DFT results

gaseous SnH3(hmds) (hmds: bis(trimethylsilyl)amido) was studied in PBE0-D3(BJ), where its Sn-H distance (centre to ligand) equals 1.708 Å, its Sn-N distance (centre to ligand) equals 2.044 Å, its intrinsic atomic orbital charge on the central Sn equals 0.83 e and its Bader charge on the central Sn equals 1.61 e.
Within ωB97X-D3(BJ), gaseous SnHBr3⁻ (doublet, anion of: tribromohydridotin) is found to have a Sn-H distance of 1.729 Å, a Sn-Br distance (center to ligand) of 2.640 Å, a smallest Br-Sn-Br angle of 118 degrees, a largest Br-Sn-Br angle of 120 degrees and a Br-Sn-H angle of 96 degrees.
Within ωB97X-D3(BJ), gaseous SnH3Br⁺ (doublet, cation of: bromotrihydridotin) is found to have a Sn-H distance (center to ligand) of 1.678 Å, a Sn-Br distance of 2.703 Å, a smallest Br-Sn-H angle of 92 degrees, a largest Br-Sn-H angle of 98 degrees, a smallest H-Sn-H angle of 118 degrees and a largest H-Sn-H angle of 120 degrees.
gaseous SnHCl (name: chlorohydridotin) was studied in ωB97X-D3(BJ), where its Sn-H distance equals 1.767 Å, its Sn-Cl distance equals 2.357 Å and its Cl-Sn-H angle equals 93 degrees.
Within PBE0-D3(BJ), gaseous SnH3(vinyl) is found to have a Sn-H distance (centre to ligand) of 1.710 Å, a Sn-C distance (centre to ligand) of 2.125 Å, an intrinsic atomic orbital charge on the central Sn of 0.70 e and a Bader charge on the central Sn of 1.45 e.
Within PBE0-D3(BJ), gaseous SnH3Me is found to have a Sn-H distance (centre to ligand) of 1.711 Å, a Sn-C distance (centre to ligand) of 2.140 Å, an intrinsic atomic orbital charge on the central Sn of 0.71 e and a Bader charge on the central Sn of 1.44 e.
Within PBE0-D3(BJ), gaseous SnH2(NCMe) (NCMe: acetonitrile) is found to have a Sn-H distance (centre to ligand) of 1.774 Å, a Sn-N distance (centre to ligand) of 2.346 Å, an intrinsic atomic orbital charge on the central Sn of 0.17 e and a Bader charge on the central Sn of 0.83 e.
gaseous SnHI3 (name: hydridotriiodotin) was studied in ωB97X-D3(BJ), where its Sn-H distance equals 1.692 Å, its Sn-I distance (center to ligand) equals 2.622 Å, its H-Sn-I angle equals 110 degrees and its I-Sn-I angle equals 109 degrees.
Within ωB97X-D3(BJ), gaseous SnH2⁻ (doublet, anion of: tin dihydride) is found to have a Sn-H distance (center to ligand) of 1.796 Å and a H-Sn-H angle of 92 degrees.